* amorphous phase of La2Si2O7, one Ne atom, at one cell's bottleneck, in a ring of 2 La, 3 Si and 5 O atoms, centred 0.88 Å from the nearest atom of the undisturbed glass, closest contact Ne to Si 2.48 Å: rev-vdW-DF2 on r2SCAN+rVV10 geometries (remark: not checked against measurements; a learned potential made the glass; bonds of the glass change) permeation barrier (highest point on the lowest-barrier path through the glass, relative to the free gas) 1.55 eV, diffusion barrier (highest point on the lowest-barrier path through the glass, relative to the lowest-energy site) 1.55 eV
* NH3-assisted oxidation of Si(OSiH3)2(SiH3)-H at its Si-H bond by H2O2 in aqueous solution (Si native oxide cluster model), 3 further explicit waters, etchant at 1 mol/L, its parts already together, multistep oxidation: r2SCAN-D4/SMD//B3LYP-D4 (remark: this method missed its lab check) overall free-energy barrier ΔG‡ (25 °C, largest climb from the reactants or any earlier minimum) 31.8 kJ mol⁻¹, log10 of the Eyring rate constant per bond (s⁻¹) at 25 °C and 1 M preassociated etchant 7.2
* clean Si(001)-(2×1) with a top layer of As, reaction Bi (adatom) + As (top layer) → Bi (top layer) + As (adatom) (incorporation of an adatom), 2.36 nm² cell: RPBE//r2SCAN+rVV10 (remark: not checked against measurements) ΔE of incorporation (negative = energetically favorable) 0.57 eV
* hydrolytic cleavage of the germanium–silicon bond of the SiGe model compound Ge(SiH3)3-SiH3 facilitated by aqueous H3PO4, 3 further explicit waters, etchant at 1 mol/L, direct path with no adduct: ωB97M-V/SMD//B3LYP-D4 (remark: this method missed its lab check; ωB97M-V's barriers for Ge and SiGe are far above those from measured etch rates) gas-phase electronic contribution to the activation free energy at 25 °C 134.5 kJ mol⁻¹, contribution of implicit solvation to the free energy of activation at 25 °C 19.6 kJ mol⁻¹, zero-point energy contribution to the Gibbs free energy of activation at 25 °C -8.2 kJ mol⁻¹, thermal enthalpy contribution to ΔG‡ at 25 °C 3.2 kJ mol⁻¹, −TΔS contribution to ΔG‡ at 25 °C 50.1 kJ mol⁻¹
* bare Cu(100), surface Cu atom (bonded to 8 Cu, and to O of the adsorbate; 0.1 Å above the adsorbate-free surface's top heavy atom) beside intact adsorbed HCOOH, coverage 0.99 per nm²: r2SCAN+rVV10 min. Cu-Cu bond distance 2.54 angstrom, maximum Cu–Cu bond length 2.57 angstrom, surface–adsorbate Cu–O bond length 2.08 angstrom
* the reaction Zr(CH3)2* → Zr(CH3)* + CH3* on Si-terminated ZrSi2(021) (axes c < a < b): optB88-vdW//rev-vdW-DF2 (remark: this method puts whole depositions too far uphill) ΔE of reaction with adsorbates at infinite separation -0.69 eV
* hydroxylated monoclinic ZrO2(001), with 7.5 bridging OH per nm², N atom (in C6H18N3Zr; bonded to 2 C and Zr; one of 2 alike) of the adsorbed product of the step O-H* + Zr(NMe2)4 → O-Zr(NMe2)3* + HNMe2, coverage 0.93 per nm²: r2SCAN ΔSCF on r2SCAN+rVV10 geometries (remark: its lab check passed, but had no case like this; the product may have lower forms) N 1s core ionization energy (relative to the vacuum level of the surface with no adsorbate, calibrated using one experimental peak) 402.35 eV
* Mg at the Σ19 (116)[1-10] symmetric tilt grain boundary in bcc Mo, one solute atom per 0.61 nm²: DFT-r2SCAN (remark: only its sign was checked against measurements) Rice-Wang ΔW_sep per solute, no solute migration to a better surface site after cleavage (< 0 embrittling) -0.63 eV, solute-induced change in work of separation, without solute migration to a more stable surface site -0.16 J m-2
* Al2O3, recoiling Al atom, corundum structure, bonded to 6 O, 190-atom cell at 0 K, kicked along [0.22 -0.47 0.25 1], 41° from pointing at a bonded neighbour, on a line that passes 0.7 Å from the Al atom 2.6 Å ahead, one trajectory after a recoil of 39.1 eV: HSE06 on r2SCAN geometries (remark: not checked against measurements) highest potential energy of any trajectory frame, referenced to the ideal crystal 25.25 eV
* rutile tin dioxide (P4_2/mnm, #136), Ta_Sn–N_O pair, charge 0, Cs symmetry, local vibrational mode: the only one: DFT-r2SCAN (remark: its lab check passed, but had no case like this) ν_harm(¹⁵N) − ν_harm(¹⁴N) for isotopic substitution of the defect N -23.5 cm⁻¹, Δω_harm (¹⁶O → ¹⁸O at a nearby O site) -2.7 cm⁻¹
* beta-silicon nitride (P6_3/m, #176), Ge_Si–Ge_Si pair, charge -1, spin 1/2, about C1 symmetry, nucleus: Si with 4 N at 1.66 to 1.74 Å, 3.07 Å from the atom with the most spin: DD-PBE0 on HSE06 geometries (remark: this charge is never the stable one; the isotropic part lacks core polarization) ²⁹Si a_iso -40.8 MHz, ²⁹Si anisotropic hyperfine parameter b (with A∥ = a + 2b) -4.57 MHz
* MgO (magnesium oxide) (Fm-3m, #225), Na_Mg–N_O pair, charge +3, spin 1/2, about C1 symmetry, nucleus: Mg with 5 O at 1.87 to 2.47 Å and 1 N at 1.96 Å, 1.96 Å from the atom with the most spin: DFT-HSE06 (remark: the isotropic part lacks core polarization) isotropic part of the ²⁵Mg hyperfine tensor -6.74 MHz, b(²⁵Mg) = (A∥ − a)/2 -1.58 MHz
* sixfold-coordinated site on GaF3(01-12), reaction Ga* + 3 F* + 3 Hacac(g) → Ga vacancy + Ga(acac)3(g) + 3 HF(g) at a top Ga atom (originally bonded to 6 F), 2.01 nm² cell: HSE06-D3(BJ)//r2SCAN+rVV10 (remark: r2SCAN+rVV10 missed its lab check on which materials etch) energy change of the overall reaction per etched atom 2.95 eV
* W (tungsten) (Pm-3n, #223), one iodine atom captured by a single vacancy, the lowest of the inequivalent W sites, I next to 14 W, including the vacancy's formation, I taken from HI with release of H2: RPBE on rescaled r2SCAN geometries (remark: not checked against measurements) solution energy without ZPE correction 5.23 eV, ZPE-corrected solution energy (ZPE from r2SCAN) 5.25 eV
* 4H-silicon carbide, F_i–Cl_C pair, 4H polytype, charge +1, spin 1/2, on the hexagonal site of C, about C1 symmetry, nucleus: Si with 4 C at 1.87 to 1.90 Å, 3.15 Å from the atom with the most spin: DD-PBE0 on HSE06 geometries Voronoi spin population of the atom 0.013 electrons
* hydroxylated hexagonal La2O3(0001), with 10.0 OH per nm², C atom (bonded to H, N and C; one of 2 alike) of intact adsorbed pyridine, coverage 0.83 per nm²: r2SCAN ΔSCF on r2SCAN+rVV10 geometries (remark: not checked against measurements; one of several forms of this termination; the surface is metastable, as it has a lower form) initial-state part of the C 1s shift (relative to C bonded to H, N and C in gaseous pyridine) 0.13 eV